With rigid-ion Morse (force field), we obtain for BaSrTi2O6 (P4/mmm) (-0.5% uniaxial strain along [001]) a ΔE vs. the undeformed cell of 0.153 meV per atom and a σ_uniaxial (tensile > 0) of -0.771 GPa.
With PET-OMAD-S (machine-learned potential), we obtain for Ti4Si3Ge (P2/m) (-1% biaxial strain in the (100) plane) a ΔE vs. the undeformed cell of 1.318 meV per atom and a mean in-plane stress σ∥ (positive = tensile) of -1.649 GPa.
With DFT (r2SCAN), we obtain for monoclinic BaBiO3 (C2/m) (+1.5% biaxial strain in the (001) plane, other dimensions held) a ΔE vs. the undeformed cell of 5.375 meV per atom and a mean in-plane stress σ∥ (positive = tensile) of 3.710 GPa.
Calculations on tetragonal ZrOS (P4/nmm) (+0.75% biaxial strain in the (001) plane) with PET-OMat-S (machine-learned potential) yield a ΔE vs. the undeformed cell of 1.399 meV per atom and a mean in-plane stress σ∥ (positive = tensile) of 2.181 GPa.
Calculations on BaTiO3 (Amm2) (-2.4% biaxial strain in the (100) plane) with DFT-PBE yield a ΔE vs. the undeformed cell of 6.996 meV per atom and a mean in-plane stress σ∥ (positive = tensile) of -3.683 GPa.
Calculations on Cd3S2Se (C2/m) (-3.6% biaxial strain in the (001) plane) with PET-MAD-S 1.6 (machine-learned potential) yield a ΔE vs. the undeformed cell of 23.21 meV per atom and a mean in-plane stress σ∥ (positive = tensile) of -5.035 GPa.
With PET-OMat-S+D3(BJ) (machine-learned potential), we obtain for CuAu-ordered Ga2AsP (-4.5% biaxial strain in the (001) plane) a ΔE vs. the undeformed cell of 36.02 meV per atom and a mean in-plane stress σ∥ (positive = tensile) of -6.352 GPa.
With SevenNet-0 (machine-learned potential), we obtain for cubic double perovskite Sr2CrReO6 (+2.4% biaxial strain in the (110) plane) a ΔE vs. the undeformed cell of 7.359 meV per atom and a mean in-plane stress σ∥ (positive = tensile) of 4.214 GPa.
Calculations on Sr3ZrHf2O9 (P4/mmm) (+1.5% biaxial strain in the (001) plane) with DFT-PBEsol yield a ΔE vs. the undeformed cell of 7.516 meV per atom and a mean in-plane stress σ∥ (positive = tensile) of 5.532 GPa.
With PET-OMAD-S (machine-learned potential), we obtain for Ti8Si5Ge3 (P2/m) (+3% uniaxial strain along [001], other dimensions held) (remark: doubtful) a ΔE vs. the undeformed cell of 9.677 meV per atom and a σ_uniaxial (tensile > 0) of 7.114 GPa.
With MACE-MPA-0 (machine-learned potential), we obtain for ThGa2 (I41/amd) (+1.6% biaxial strain in the (001) plane) a ΔE vs. the undeformed cell of 6.918 meV per atom and a mean in-plane stress σ∥ (positive = tensile) of 3.014 GPa.
With MACE-MPA-0+D3(BJ) (machine-learned potential), we obtain for In4GaAl2P7 (R3m) (-1% uniaxial strain along [0001]) a ΔE vs. the undeformed cell of 0.913 meV per atom and a σ_uniaxial (tensile > 0) of -1.246 GPa.